Simulation summary

1. LaPd2Cu in R-3m: r2SCAN reflectance at a wavelength of 450 nm 46 %, reflectance at a wavelength of 550 nm 52 %, reflectance at a wavelength of 633 nm 54 %, reflectance at a wavelength of 650 nm 53 %
2. TiVMo4 in P4/mmm: r2SCAN reflectance at a wavelength of 450 nm 57 %, reflectance at a wavelength of 550 nm 61 %, reflectance at a wavelength of 633 nm 59 %, reflectance at a wavelength of 650 nm 60 %
3. Ca3Ag8 in C2/m: r2SCAN reflectance at a wavelength of 450 nm 72 %, reflectance at a wavelength of 550 nm 75 %, reflectance at a wavelength of 633 nm 73 %, reflectance at a wavelength of 650 nm 73 %
4. Ba4Pd3Ag in Pmm2: r2SCAN reflectance at a wavelength of 450 nm 42 %, reflectance at a wavelength of 550 nm 42 %, reflectance at a wavelength of 633 nm 43 %, reflectance at a wavelength of 650 nm 42 %
5. ordered Ni3Sn0.5Ge0.5 in P-6m2: r2SCAN reflectance at a wavelength of 450 nm 49 %, reflectance at a wavelength of 550 nm 59 %, reflectance at a wavelength of 633 nm 60 %, reflectance at a wavelength of 650 nm 60 %
6. LaNi3Ge2 in P63/mmc: r2SCAN reflectance at a wavelength of 450 nm 48 %, reflectance at a wavelength of 550 nm 47 %, reflectance at a wavelength of 633 nm 51 %, reflectance at a wavelength of 650 nm 51 %
7. NbNi12Si3 in P4/mmm: r2SCAN reflectance at a wavelength of 450 nm 57 %, reflectance at a wavelength of 550 nm 63 %, reflectance at a wavelength of 633 nm 67 %, reflectance at a wavelength of 650 nm 67 %
8. Ca5Cu2Sn in I4/mcm: r2SCAN reflectance at a wavelength of 450 nm 45 %, reflectance at a wavelength of 550 nm 55 %, reflectance at a wavelength of 633 nm 60 %, reflectance at a wavelength of 650 nm 59 %